Simulation summary

At the transition-state theory on optB88-vdW//r2SCAN+rVV10 level, the reaction Ru(EtCp)2 → C14H17Ru* + H* (by C-H scission; Ru(EtCp)2 = bis(ethylcyclopentadienyl)ruthenium) at a full inhibitor layer of 1,2-ethanedithiol (bound by ethanedithiol → C2H5S2* + ½ H2; 3.2 per nm²), less one molecule per cell, on clean Ru(0001) (1.57 nm² supercell, gas pressure 10 Pa) (remark: not checked against measurements; with estimated vibrations) shows an Arrhenius activation energy of the surface reaction starting from the adsorbed state at 250 °C of 0.48 eV, a log10(k/s⁻¹) from the adsorbed state at 250 °C of 8.2, a base-10 logarithm of the reverse rate coefficient in s⁻¹ at 250 °C of 7.1 and a log10 of the reactive sticking probability at 250 °C of 0.0.
According to ωB97M-V//ωB97X-D3(BJ), the gas-phase dissociative electron attachment e⁻ + GeMe3(NHtBu) → GeMe2(NHtBu) + CH3⁻ (remark: not checked against measurements) has a minimum energy thermochemically required for the reaction at 0 K of 3.26 eV.
At the HSE06 level, interstitial C near the interface of SiO2 on 4H-SiC(1-100) (3.9 Å into the 4H-SiC from interface 1, bonded to 1 C + 2 Si at charge +2, bonded to 1 C + 3 Si at charge -2) (remark: one site in one model; this method missed its lab check) shows an isotropic C-13 hyperfine parameter of the atom with the largest spin population, charge +1 of 21.8 MHz.
According to ωB97M-V//ωB97X-D3(BJ), gaseous HfCpBr2 (name: dibromo(cyclopentadienyl)hafnium) has a ΔE_relax (cation, neutral geometry → cation geometry) of -0.09 eV.
At the scalar-relativistic LDA level, the isolated neutral As–In diatomic system (energies in the center-of-mass system, collision at zero impact parameter, lowest state found) (remark: not checked against measurements) shows a classical turning point at 1000 eV of 0.649 Å and a classical turning point at 3000 eV of 0.4637 Å.
According to transition-state theory with Eckart tunneling on r2SCAN-D4//ωB97X-D3(BJ), the gas-phase reaction Si(CH3)2(N(CH3)2)2 + Si(OH)(NH2)3 → Si(CH3)2(N(CH3)2)(OSi(NH2)3) + HN(CH3)2 (second reactant: a molecular model of a silanol on nitride; surface modeled: silicon nitride) (remark: not checked against measurements; part of the path wasn't followed, so the barrier may be higher) has a log10(k_∞/cm³ molecule⁻¹ s⁻¹) at 100 °C of -25.2, a log10(k_∞/cm³ molecule⁻¹ s⁻¹) at 200 °C of -23.6, a log10(k_∞/cm³ molecule⁻¹ s⁻¹) at 300 °C of -22.5 and a log10(k_∞/cm³ molecule⁻¹ s⁻¹) at 400 °C of -21.7.
According to PBEsol, m-phase HfO2 (P21/c) with a titanium content of 12.5% of all cations (epitaxially strained to the (111) plane of the polar phase at -2% biaxial strain, in its own lowest-energy orientation, single Hf28Ti4O64 SQS) (remark: not checked against measurements; the monoclinic phase is strongly distorted) has a direction-averaged clamped-strain static permittivity of 25.0, a clamped out-of-plane static permittivity, long axis ≈55° and twofold axis ≈55° from the film normal, normal within its acute angle of 24.1, a mean electronic dielectric constant of 5.21, a smallest principal static relative permittivity, strain-clamped of 16.3, an intermediate principal static κ at fixed strain of 23.9 and a largest principal static dielectric constant at fixed strain of 34.9.
At the TASK on r2SCAN geometries level, In-doped Ge (Fd-3m, 3.4×10²⁰ cm⁻³, 0.781 at.% substitutional In) (non-SOC calculation, ordered array of neutral impurities, host at its undoped r2SCAN lattice constants, conduction band edge defined at L) (remark: not checked against measurements) shows an energy difference between the valence band edge and the Fermi level (E_v − E_F) of 0.228 eV and a depth of the Fermi level below the CBM of 0.954 eV.
At the r2SCAN+rVV10 level, the reaction OH* + aniline → NHPh* + H2O (surface group's replacement) on hydroxylated In2O3 (bixbyite) (111), 3.4 bridging OH/nm^2 (periodic surface cell, 1.78 nm²) (remark: not checked against measurements; a higher saddle may lie on the way; the product isn't quite the equation's) shows a barrier height referenced to the adsorbed state of 0.81 eV, an energy of the transition state above the separated reactants of -0.85 eV, a reverse barrier from the adsorbed products of 0.03 eV and an overall barrier height, largest energy difference between any state and a later, higher one, counting desorption of 2.06 eV.
At the ωB97M-V/SMD//B3LYP-D4 level, the aqueous cleavage of the Ge-N bond of Ge(OH)3-NHGeH3 (a cluster model of germanium oxynitride) by HF2⁻ (3 additional explicit waters, etchant concentration 1 mol/L, associative mechanism, alternative to the lowest-energy path located) (remark: this method missed its lab check) shows a ΔG‡(25 °C, largest rise from reactants or any earlier minimum) of 37.3 kJ mol⁻¹.
At the transition-state theory on r2SCAN+rVV10 level, the reaction GeH4(g) + Cl* → H* + GeH3Cl(g) (exchange with a surface group; the two bonds swap partners) at a surface Ge atom next to Si on Si(001) surface with a 2×1 surface unit cell and Cl termination (periodic surface cell, 2.36 nm²) (remark: not checked against measurements) shows a common logarithm of the barrier-crossing frequency per free site, in s⁻¹, from the gas at 1 Torr and 400 °C of -7.2, a common logarithm of the barrier-crossing frequency per free site, in s⁻¹, from the gas at 1 Torr and 600 °C of -4.9, a common logarithm of the barrier-crossing frequency per free site, in s⁻¹, from the gas at 1 Torr and 800 °C of -3.3 and a common logarithm of the barrier-crossing frequency per free site, in s⁻¹, from the gas at 1 Torr and 1000 °C of -2.3.
According to RPBE, Pd_6 on clean Ta-terminated θ-TaN(0001) (lowest-energy isomer identified, without surface reaction) (remark: the same calculation in r2SCAN+rVV10 missed its lab check; a larger cell may hold a lower, longer shape) has an E_b/n relative to isolated adatoms (positive = attractive) of -0.09 eV, an E_detach (one atom to an isolated adatom) of -0.33 eV, a per-atom atomisation energy of the adsorbed cluster into gas-phase atoms, leaving the clean slab of 4.25 eV, a fragmentation energy into adsorbed clusters of 4 and 2 atoms of -0.29 eV and a fragmentation energy into adsorbed clusters of 3 and 3 atoms of -0.33 eV.